Simulation summary

CaAs2S3O (space group Cm, #8) by DFT-PBEsol => minimum optical phonon frequency ω_min at the Γ point (imaginary modes negative) -77.82 cm-1
Cr3MnGa2 (space group P4mm, #99) by DFT-r2SCAN => minimum optical phonon frequency ω_min at the Γ point (imaginary modes negative) 137.5 cm-1
WAl5 (space group R32) by DFT-r2SCAN => minimum optical phonon frequency ω_min at the Γ point (imaginary modes negative) 160.4 cm-1
SnSi3O8 (space group P-4) by SevenNet-l3i5+D3(BJ) (machine-learned potential) => minimum optical phonon frequency ω_min at the Γ point (imaginary modes negative) 29.16 cm-1
infinite-layer SrCuO2, ε_biax = +1.6% in the (001) plane by DFT-HSE06 => minimum optical phonon frequency ω_min at the Γ point (imaginary modes negative) 143.3 cm-1
Cu2RhAl3 (space group Cmmm, #65) by DFT-PBEsol => minimum optical phonon frequency ω_min at the Γ point (imaginary modes negative) 69.38 cm-1
V4NiZn (space group P4/mmm) by DFT-PBEsol => minimum optical phonon frequency ω_min at the Γ point (imaginary modes negative) 82.35 cm-1
ZnN6 (space group C2), +2% uniaxial strain along [100] by DFT-PBEsol => minimum optical phonon frequency ω_min at the Γ point (imaginary modes negative) 57.81 cm-1, average high-frequency dielectric constant 3.074, direction-averaged n(0) 1.753